| Formula | Symmetry | Case | Functional | Remark | Result |
|---|---|---|---|---|---|
| clean Si(100)-p(2×2) with buckled dimers | - | surface Si atom (bonded to 3 Si, and to N of the adsorbate; 0.5 Å below the adsorbate-free surface's top heavy atom) beside intact adsorbed NH3, areal coverage of 0.85 per square nanometer | r2SCAN on r2SCAN+rVV10 geometries | - | Bader effective charge of silicon in the ground state 0.14 e; final-state partial charge on Si from Bader analysis, including the charge of the core hole -0.60 e |
| beta-Si3N4 | P63/m | vacancy of Si, charge -4, atom: Si with 4 N at 1.58 to 1.81 Å, part of the defect | r²SCAN | - | ground-state partial charge on silicon from Bader analysis 3.07 e; Si Bader charge variation ΔQ with respect to the perfect lattice -0.01 e |
| clean C54 TiSi2(001) surface | - | surface Si atom (bonded to 2 Si and 2 Ti, and to N of the adsorbate; 0.2 Å above the adsorbate-free surface's top heavy atom) beside intact adsorbed N2, areal coverage of 0.64 per square nanometer | r2SCAN on r2SCAN+rVV10 geometries | the thin slab distorts; the surface is metastable, as it has a lower form; a bond of the surface opens | Bader effective charge of silicon in the ground state 0.48 e; final-state partial charge on Si from Bader analysis, including the charge of the core hole -0.20 e |
| 4H-SiC | P63mc | P on C's site next to interstitial H, 4H polytype, charge 0, on the C site with 4 Si at 1.89 Å | r²SCAN | - | net Bader charge of one silicon atom located 0.3 Å from the centre of the defect 2.74 e; mean Bader charge on 3 C atoms at 1.9 Å from the defect centre -2.71 e; mean Bader charge on 2 Si atoms at 3.0 Å from the defect centre 2.74 e; net Bader charge of one silicon atom located 3.1 Å from the centre of the defect 2.73 e; mean Bader charge on 2 Si atoms at 3.3 Å from the defect centre 2.66 e; net Bader charge of one silicon atom located 3.4 Å from the centre of the defect 2.68 e |
| (101) facet of SiO2 in the α-cristobalite phase capped with 4.9 OCH3 per nm² | - | surface Si atom (bonded to 4 O; 2.3 Å below the surface's top heavy atom; one of 4 alike) | r2SCAN on r2SCAN+rVV10 geometries | - | Bader effective charge of silicon in the ground state 3.23 e; final-state partial charge on Si from Bader analysis, including the charge of the core hole 3.49 e |
| AlN(10-10) (clean surface) | - | Si atom (in C3H9Si; bonded to 3 C, and to N of the surface) of reacted SiMe3Cl (split into C3H9Si (on Al and N) and Cl (on Al)), areal coverage of 1.08 per square nanometer | r2SCAN on r2SCAN+rVV10 geometries | other products may be lower | Bader effective charge of silicon in the ground state 2.82 e; final-state partial charge on Si from Bader analysis, including the charge of the core hole 1.97 e; core-hole-induced increase in the adsorbate's Bader electron count (overestimates CT) 0.38 |
| bare CoSi2(111), ending in a Si-Co-Si trilayer | - | surface Si atom (bonded to 3 Co and 2 Si, and to Al of the adsorbate; level with the adsorbate-free surface's top heavy atom; one of 3 alike) beside reacted AlMe3 (split into CH3Al (on Co and Si) and 2 × CH3 (on Si)), coverage 0.91 per nm² | r2SCAN on r2SCAN+rVV10 geometries | other products may be lower | Bader effective charge of silicon in the ground state 0.11 e; final-state partial charge on Si from Bader analysis, including the charge of the core hole -0.70 e |
| bare NiSi(010), in the setting Pnma, whose b is the shortest axis | - | surface Si atom (bonded to 4 Ni and Si, and to B of the adsorbate; 0.1 Å above the adsorbate-free surface's top heavy atom) beside reacted B2H6 (split into B2H5 (on Ni and Si) and H (on Si)), coverage 0.89 per nm² | r2SCAN on r2SCAN+rVV10 geometries | the thin slab distorts; the surface is metastable, as it has a lower form; other products may be lower | Bader effective charge of silicon in the ground state 0.71 e; final-state partial charge on Si from Bader analysis, including the charge of the core hole -0.48 e |
| amorphous SiO2 film with W(110) top and bottom electrodes and 1.8 × 10¹⁴ cm⁻² of extra oxygen | - | Si atom (bonded to 3 O at 1.61 to 1.69 Å and 1 Si at 2.39 Å; 2.6 Å into the amorphous SiO2 from the electrode's outer plane) in a stack | r²SCAN | one small model of the interface; the stack has a lower, rebuilt form | Bader atomic charge QB(Si) in the electronic ground state 2.17 e; number of extra electrons on the core-ionised atom in bands within approximately 1 eV of the Fermi level 0.07 |
| bare Ru(0001) surface | - | Si atom (in C4H12N2Si; bonded to 2 N, and to 2 Ru of the surface) of reacted SiH2(NMe2)2 (split into C4H13N2Si (on Ru) and H (on Ru)), areal coverage of 0.99 per square nanometer | r2SCAN on r2SCAN+rVV10 geometries | other products may be lower | Bader effective charge of silicon in the ground state 2.14 e; final-state partial charge on Si from Bader analysis, including the charge of the core hole 1.35 e; core-hole-induced increase in the adsorbate's Bader electron count (overestimates CT) 1.51 |